DFT results

Calculations on MgZn4Se2Te3 (I-4m2) with HSE06 hybrid DFT yield a calculated E<sub>g</sub>^dir of 2.085 eV and a harmonic average of the effective mass of holes over crystal directions of 0.316 m_0.

With DFT-LDA, we obtain for ordered Sn<sub>0.5</sub>Si<sub>0.5</sub>O<sub>2</sub> (I-4) (5 GPa) a calculated E<sub>g</sub>^dir of 3.381 eV.

Calculations on Ba<sub>3</sub>GeO (Pm-3m) with DFT (PBEsol) yield a highest Gamma-point phonon wavenumber of the calculated cell of 314.6 1/cm.

Calculations on ordered RuAl<sub>0.75</sub>In<sub>2.25</sub> (P1) (+1.2% biaxial strain parallel to (001)) with r2SCAN meta-GGA yield a length of lattice vector a of 7.016 angstrom, a cell parameter along the b axis of 7.051 angstrom, a c lattice constant of 6.909 angstrom, a D<sub>calc</sub> of 7.388 g cm⁻³, an avg. NN distance r<sub>NN</sub> of 2.619 angstrom and a shortest In nearest-neighbour distance of 2.616 angstrom.

With r2SCAN meta-GGA, we obtain for Cs<sub>2</sub>KAl<sub>3</sub>Bi<sub>3</sub>H<sub>3</sub> (R3) a highest Gamma-point phonon wavenumber of the calculated cell of 1615 1/cm and an energy of mixing ΔE<sub>mix</sub> (reference states: CsAlBiH and KAlBiH, both in space group P3m1) of 4.270 meV/atom.

With r2SCAN+D3(BJ), we obtain for Y<sub>3</sub>Si<sub>2</sub> (R-3m) a D<sub>calc</sub> of 3.652 g cm⁻³, an avg. NN distance r<sub>NN</sub> of 2.820 angstrom, a length of lattice vector a of 4.155 angstrom, a c lattice constant of 29.46 angstrom and an average distance from the Si site to its 6 nearest neighbors of 2.866 angstrom.

In the lab, KTaO3 (Pm-3m) shows a highest zone-centre phonon of 838 cm⁻¹ (cubic perovskite, 232 K, infrared reflectance). Calculations on KTaO3 (Pm-3m) with HSE06 hybrid DFT (remark: without LO-TO splitting) yield a top zone-centre optical mode of 529 1/cm.

Calculations on Zr<sub>4</sub>RuCu (Cmmm) with HISS yield a V/N of 19.2 A^3/atom.

Calculations on BaLaAuS<sub>3</sub> (Cmcm) with r2SCAN meta-GGA yield a m<sub>e</sub>* of 1.17 m_0.

Calculations on Cu<sub>2</sub>AlBS<sub>4</sub> (I-4) (-0.8% biaxial strain parallel to (001)) with HSE06 hybrid DFT yield an ε<sub>zz</sub> (z normal to the (001) plane) of 0.858 %.

With HSE06 hybrid DFT, we obtain for LiFeBr<sub>4</sub> (I-4) a calculated E<sub>g</sub> of 3.08 eV.

Calculations on Y<sub>2</sub>TiRh<sub>3</sub> (P4/mmm) with DFT (PBEsol) yield a ΔE<sub>f</sub> of -0.74 eV atom⁻¹.

With rMS-RPBEl, we obtain for Ca2IrRhN2 (Pmmm) a V/N of 16.9 A^3/atom.

Calculations on hexagonal CaH<sub>2</sub> (relaxed from Cmcm) with RPA@r2SCAN yield a ΔE relative to Pnma of 73.69 meV/atom.

Calculations on IrPtGe (F-43m) with DFT-LDA yield a ΔE<sub>f</sub> of -0.24 eV atom⁻¹.

Calculations on GaGe2Bi (I-42d) (on the lattice of GaGe2Sb) with r2SCAN meta-GGA yield an avg. NN distance r<sub>NN</sub> of 2.503 angstrom and an average distance from the Bi site to its 4 nearest neighbors of 2.718 angstrom.

Calculations on EuCo2Ge2 (I4/mmm) with HSE06 hybrid DFT yield a magnetic moment of 1.41 μ_B/atom.

With r2SCAN+SOC, we obtain for Pt2Ge2TeS (P21) a V/N of 19.1 A^3/atom.

Calculations on α-AuO<sub>2</sub>F<sub>6</sub> with HSE06+D3(BJ) yield a calculated E<sub>g</sub> of 2.04 eV.

With PBEsol+D3(BJ), we obtain for ordered Ga<sub>0.5</sub>Al<sub>0.5</sub>P (P-4m2) (1.5 GPa) a V/N of 19.8 A^3/atom.

With DFT (PBEsol), we obtain for CoNiB<sub>2</sub> (Amm2) (remark: without LO-TO splitting) a top zone-centre optical mode of 756 1/cm.

With r2SCAN+D3(BJ)-ATM, we obtain for CaPdZnGe (R3m) a calculated E<sub>g</sub> of 0.00 eV.

With AM05, we obtain for MgRuPdIn (F-43m) a lowest zone-center optical phonon frequency (negative if imaginary) of 157.8 1/cm.

With DFT (PBEsol), we obtain for Sr<sub>2</sub>Au<sub>2</sub>ZnSi<sub>5</sub> (Amm2) (under uniaxial strain of -0.5% in the [100] direction) (remark: without LO-TO splitting) a top zone-centre optical mode of 350 1/cm.

With HSE06 hybrid DFT, we obtain for CoPtF<sub>6</sub> (R-3) (+0.8% biaxial strain parallel to (10-10)) a maximum atom-resolved spin moment of 2.742 μB, an elastic strain energy of 0.404 meV/atom and an average in-plane stress (σ<sub>xx</sub> + σ<sub>yy</sub>)/2 (tensile > 0) of 0.618 GPa.

Calculations on InGa<sub>6</sub>P<sub>5</sub>As<sub>2</sub> (R3m) with TASK yield a calculated E<sub>g</sub>^dir of 1.337 eV.

With PET-OMat-S (machine-learned potential), we obtain for ScNaTe2 (P-3m1) a ΔE<sub>f</sub> of -1.19 eV atom⁻¹.

With HSE06 hybrid DFT, we obtain for MgPt<sub>6</sub>Ga (P4/mmm) a lowest zone-center optical phonon frequency (negative if imaginary) of 73.02 1/cm.

Calculations on ScTiCo<sub>4</sub> (F-43m) with DFT (PBEsol) yield a near-Fermi-level density of states (DOS, window half-width ≈ 0.2 eV) of 1.096 states/eV per atom, a VRH shear modulus G of 96.97 GPa, a modulus of elasticity (Hill average) of 251.2 GPa, an elastic modulus C<sub>11</sub> of 301.4 GPa, an elastic modulus C<sub>12</sub> of 155.6 GPa and an elastic modulus C<sub>44</sub> of 117.3 GPa.

With DFT (PBEsol), we obtain for La<sub>2</sub>RhAu (R3m) a lowest zone-center optical phonon frequency (negative if imaginary) of 67.82 1/cm, a phonon-limited basal-plane resistivity at 300 K of 56.23 uOhm cm, a phonon resistivity ρ<sub>ph</sub> parallel to c at T = 300 K of 67.75 uOhm cm, an e-ph coupling constant of 0.417 and a mean free path of electrons at 300 K of 4.920 nm.

Calculations on Zr<sub>3</sub>Sn (Pmmn) with PET-MAD-S 1.6 (machine-learned potential) yield a ΔE<sub>f</sub> of -0.38 eV atom⁻¹.

With r2SCAN+SOC, we obtain for InGa<sub>2</sub>Al<sub>3</sub>Sb<sub>6</sub> (P3m1) (-1% biaxial strain parallel to (11-20)) a calculated E<sub>g</sub>^dir of 0.203 eV.